The reaction O-H* + SiMe(NMe2)3 → O-SiMe(NMe2)2* + HNMe2 (SiMe(NMe2)3 = tris(dimethylamino)(methyl)silane) on a-HfO2 slab with 6.7 surface OH per nm² (1.19 nm² cell, gas at 10 Pa) was studied in transition-state theory on ωB97M-V//r2SCAN+rVV10 (remark: r2SCAN+rVV10 missed its lab check on sticking probabilities; one patch of a glass that a learned potential made), where its log10(net TOF / s⁻¹) at 150 °C, without competing reactions equals -3.4, its log10(net TOF / s⁻¹) at 250 °C, without competing reactions equals -3.6, its log10(net TOF / s⁻¹) at 350 °C, without competing reactions equals -3.7 and its log10(net TOF / s⁻¹) at 450 °C, without competing reactions equals -3.7.
The reaction N-H* + HfCp(NMe2)3 → N-Hf(C5H5)(NMe2)2* + HNMe2 (HfCp(NMe2)3 = (cyclopentadienyl)tris(dimethylamido)hafnium) at a full inhibitor layer of CF3COOH (bound by CF3COOH + NH2* → C2O2F3* + NH3; 3.4 per nm²) on amorphous Si3N4 with 4.3 NH2 and 4.3 NH per 100 Å² of surface (1.16 nm² cell, gas at 10 Pa) was studied in transition-state theory on rev-vdW-DF2//r2SCAN+rVV10 (remark: not checked against measurements; from a constrained structure, not a true saddle; its edge-sharing tetrahedra may be unusually reactive; one patch of a glass that a learned potential made; the slab has a lower form; with estimated vibrations), where its log10(net TOF / s⁻¹) at 150 °C, without competing reactions equals -30.4, its log10(net TOF / s⁻¹) at 250 °C, without competing reactions equals -25.5 and its log10(net TOF / s⁻¹) at 350 °C, without competing reactions equals -22.0.
The reaction H2 → H* + H* on clean (111) facet of Rh (0.99 nm² cell, gas at 10 Pa) was studied in transition-state theory on optB88-vdW//r2SCAN+rVV10 (remark: r2SCAN+rVV10 missed its lab check on barriers; assumes that the H is carried off; its electronic state is in doubt; no saddle was found; r2SCAN+rVV10's magnetism here may be an artefact; the adsorbed molecule has a nearly broken bond), where its log10(net TOF / s⁻¹) at 150 °C, without competing reactions equals 5.3, its log10(net TOF / s⁻¹) at 250 °C, without competing reactions equals 5.2, its log10(net TOF / s⁻¹) at 350 °C, without competing reactions equals 5.2 and its log10(net TOF / s⁻¹) at 450 °C, without competing reactions equals 5.1.
The reaction APTES → C9H22NO3Si* + H* (by N-H scission, opening one of the surface's Si-O bonds; APTES = (3-aminopropyl)triethoxysilane) on a-SiO2 slab with 4.1 surface OH per nm² (1.45 nm² cell, gas at 10 Pa) was studied in transition-state theory on r2SCAN+rVV10 (remark: this method missed its lab check on sticking probabilities; a lower path may exist; one patch of a glass that a learned potential made; the product can fall back, so it assumes a further step that takes 1 s; the slab has a lower form; with estimated vibrations), where its log10(net TOF / s⁻¹) at 150 °C, without competing reactions equals -4.5, its log10(net TOF / s⁻¹) at 250 °C, without competing reactions equals -5.2, its log10(net TOF / s⁻¹) at 350 °C, without competing reactions equals -7.2 and its log10(net TOF / s⁻¹) at 450 °C, without competing reactions equals -8.7.
Within transition-state theory on ωB97M-V//r2SCAN+rVV10, the reaction Ru(tmm)(CO)3 → Ru(tmm)(CO)2* + CO (Ru(tmm)(CO)3 = tricarbonyl(trimethylenemethane)ruthenium) at a full inhibitor layer of bis(dimethylamino)dimethylsilane (bound by SiMe2(NMe2)2 + H* → SiC4H12N* + C2H7N; 1.8 per nm²) on a-Al2O3 slab with 7.2 surface OH per nm² (1.11 nm² cell, gas at 10 Pa) (remark: not checked against measurements; from a constrained structure, not a true saddle; one patch of a glass that a learned potential made; the slab has a lower form; with estimated vibrations) is found to have a log10(net TOF / s⁻¹) at 150 °C, without competing reactions of -21.7, a log10(net TOF / s⁻¹) at 250 °C, without competing reactions of -17.6 and a log10(net TOF / s⁻¹) at 350 °C, without competing reactions of -14.8.
Within transition-state theory on rev-vdW-DF2//r2SCAN+rVV10, the reaction HfCl4 → HfCl3* + Cl* at a full inhibitor layer of CF3COOH (bound by CF3COOH → C2O2F3* + ½ H2; 6.1 per nm²) on clean (111) facet of Cu (1.48 nm² cell, gas at 10 Pa) (remark: not checked against measurements; the inhibitors move aside, over an unknown barrier; the top may be a constrained point on the way into the layer; with estimated vibrations) is found to have a log10(net TOF / s⁻¹) at 150 °C, without competing reactions of -23.2, a log10(net TOF / s⁻¹) at 250 °C, without competing reactions of -18.8 and a log10(net TOF / s⁻¹) at 350 °C, without competing reactions of -15.7.
The reaction [C2H3O2]* + RuCpEt(CO)2 → [C2H3O2]Ru(C5H5)Et(CO)* + CO (RuCpEt(CO)2 = dicarbonyl(cyclopentadienyl)(ethyl)ruthenium) at a full inhibitor layer of acetic acid (bound by AcOH → C2H3O2* + ½ H2; 7.6 per nm²) on clean (0001) facet of Ru (1.57 nm² cell, gas at 10 Pa) was studied in transition-state theory on optB88-vdW//r2SCAN+rVV10 (remark: not checked against measurements; a higher saddle may lie on the way; an unconfirmed saddle; with estimated vibrations), where its log10(net TOF / s⁻¹) at 150 °C, without competing reactions equals -31.0, its log10(net TOF / s⁻¹) at 250 °C, without competing reactions equals -25.7 and its log10(net TOF / s⁻¹) at 350 °C, without competing reactions equals -22.0.
Within transition-state theory on optB88-vdW//r2SCAN+rVV10, the reaction MoCl5 → MoCl4* + Cl* at a full inhibitor layer of isopropanol (bound by iPrOH → C3H7O* + ½ H2; 3.9 per nm²), less one molecule per cell, on clean (110) facet of Mo (1.54 nm² cell, gas at 10 Pa) (remark: not checked against measurements; an unconfirmed saddle; other bonds change too; the inhibitors move aside, over an unknown barrier; with estimated vibrations) is found to have a log10(net TOF / s⁻¹) at 250 °C, without competing reactions of 4.1, a log10(net TOF / s⁻¹) at 400 °C, without competing reactions of 4.1 and a log10(net TOF / s⁻¹) at 550 °C, without competing reactions of 4.0.
The reaction Mo(NMe2)4 → Mo(NMe2)3* + NMe2* (Mo(NMe2)4 = tetrakis(dimethylamido)molybdenum) at a full inhibitor layer of (dimethylamino)trimethylsilane (bound by SiMe3(NMe2) → SiC5H14N* + ½ H2; 2.0 per nm²) on clean (110) facet of W (1.48 nm² cell, gas at 10 Pa) was studied in transition-state theory on rev-vdW-DF2//r2SCAN+rVV10 (remark: not checked against measurements; a product has no bond to the surface, and might desorb; the inhibitors move aside, over an unknown barrier; the product can fall back, so it assumes a further step that takes 1 s; with estimated vibrations), where its log10(net TOF / s⁻¹) at 150 °C, without competing reactions equals -29.7, its log10(net TOF / s⁻¹) at 250 °C, without competing reactions equals -25.7 and its log10(net TOF / s⁻¹) at 350 °C, without competing reactions equals -24.3.
Within transition-state theory on r2SCAN+rVV10, the reaction F* + SiMe3(NMe2) → NMe2* + SiMe3F (SiMe3(NMe2) = (dimethylamino)trimethylsilane) on F-terminated TiN(111) (a full F monolayer on the sites of the next N layer) (0.93 nm² cell, gas at 10 Pa) (remark: this method missed its lab check on sticking probabilities; a higher saddle may lie on the way; a structure isn't fully relaxed) is found to have a log10(net TOF / s⁻¹) at 150 °C, without competing reactions of -32.4, a log10(net TOF / s⁻¹) at 250 °C, without competing reactions of -27.0, a log10(net TOF / s⁻¹) at 350 °C, without competing reactions of -23.2 and a log10(net TOF / s⁻¹) at 450 °C, without competing reactions of -20.5.